Computed values

According to DFT (r2SCAN), Ni3GaB in P6_3/mmc has an absorptive part of the interband relative permittivity at 0.5 eV of 45, an absorptive part of the interband relative permittivity at 0.75 eV of 38, an absorptive part of the interband relative permittivity at 1 eV of 43, an absorptive part of the interband relative permittivity at 1.25 eV of 34, an absorptive part of the interband relative permittivity at 1.5 eV of 18 and an absorptive part of the interband relative permittivity at 2 eV of 11.
At the DFT (r2SCAN) level, PtCuGa in P3m1 shows an absorptive part of the interband relative permittivity at 3 eV of 9.0 and an absorptive part of the interband relative permittivity at 5 eV of 8.4.
According to DFT (r2SCAN), NbNiGe in Pnma has an absorptive part of the interband relative permittivity at 0.5 eV of 65, an absorptive part of the interband relative permittivity at 0.75 eV of 33, an absorptive part of the interband relative permittivity at 1 eV of 24, an absorptive part of the interband relative permittivity at 1.25 eV of 24, an absorptive part of the interband relative permittivity at 1.5 eV of 26 and an absorptive part of the interband relative permittivity at 2 eV of 22.
At the DFT (r2SCAN) level, Mg6PtAg2 in P-3m1 shows an absorptive part of the interband relative permittivity at 0.5 eV of 45, an absorptive part of the interband relative permittivity at 0.75 eV of 36, an absorptive part of the interband relative permittivity at 1 eV of 27, an absorptive part of the interband relative permittivity at 1.25 eV of 24, an absorptive part of the interband relative permittivity at 1.5 eV of 31 and an absorptive part of the interband relative permittivity at 2 eV of 16.
At the DFT (r2SCAN) level, Mg4Ag2Ga3 in C2/m shows an absorptive part of the interband relative permittivity at 3 eV of 8.3 and an absorptive part of the interband relative permittivity at 5 eV of 2.1.
According to r²SCAN+rVV10, CsEuS2 in R-3m has an absorptive part of the interband relative permittivity at 0.5 eV of 2.5, an absorptive part of the interband relative permittivity at 0.75 eV of 2.6, an absorptive part of the interband relative permittivity at 1 eV of 2.4, an absorptive part of the interband relative permittivity at 1.25 eV of 1.9, an absorptive part of the interband relative permittivity at 1.5 eV of 1.7 and an absorptive part of the interband relative permittivity at 2 eV of 1.6.
According to DFT (r2SCAN), SrAuIn4 in Pmma has an absorptive part of the interband relative permittivity at 0.5 eV of 102, an absorptive part of the interband relative permittivity at 0.75 eV of 75, an absorptive part of the interband relative permittivity at 1 eV of 51, an absorptive part of the interband relative permittivity at 1.25 eV of 38, an absorptive part of the interband relative permittivity at 1.5 eV of 33 and an absorptive part of the interband relative permittivity at 2 eV of 26.
At the DFT (r2SCAN) level, LaThN2 in R-3m shows an absorptive part of the interband relative permittivity at 0.5 eV of 5.8, an absorptive part of the interband relative permittivity at 0.75 eV of 6.7, an absorptive part of the interband relative permittivity at 1 eV of 4.7, an absorptive part of the interband relative permittivity at 1.25 eV of 2.4, an absorptive part of the interband relative permittivity at 1.5 eV of 1.3 and an absorptive part of the interband relative permittivity at 2 eV of 0.45.
At the DFT (r2SCAN) level, FeCuAl2 in P4/mmm shows an absorptive part of the interband relative permittivity at 3 eV of 18 and an absorptive part of the interband relative permittivity at 5 eV of 9.8.
According to DFT (r2SCAN), BaIr2 in P6/mmm has an absorptive part of the interband relative permittivity at 3 eV of 12 and an absorptive part of the interband relative permittivity at 5 eV of 7.5.
At the DFT (r2SCAN) level, Pd6ZnAs2 in C2/m shows an absorptive part of the interband relative permittivity at 3 eV of 9.8 and an absorptive part of the interband relative permittivity at 5 eV of 6.5.
At the r²SCAN+U level, tetragonal Sr8Fe8O23 shows an absorptive part of the interband relative permittivity at 0.5 eV of 18, an absorptive part of the interband relative permittivity at 0.75 eV of 6.9, an absorptive part of the interband relative permittivity at 1 eV of 6.2, an absorptive part of the interband relative permittivity at 1.25 eV of 5.3, an absorptive part of the interband relative permittivity at 1.5 eV of 5.0 and an absorptive part of the interband relative permittivity at 2 eV of 4.8.
At the DFT (r2SCAN) level, PrVGe3 in P63/mmc shows an absorptive part of the interband relative permittivity at 3 eV of 26 and an absorptive part of the interband relative permittivity at 5 eV of 12.
At the DFT (r2SCAN) level, MgCu2Ag in Pmmn shows an absorptive part of the interband relative permittivity at 3 eV of 5.1 and an absorptive part of the interband relative permittivity at 5 eV of 3.3.
According to DFT (r2SCAN), Mg3HfZr3 in P6_3/m has an absorptive part of the interband relative permittivity at 3 eV of 16 and an absorptive part of the interband relative permittivity at 5 eV of 4.9.
According to DFT (r2SCAN), Ba2CaPt2 in Immm has an absorptive part of the interband relative permittivity at 3 eV of 7.7 and an absorptive part of the interband relative permittivity at 5 eV of 4.5.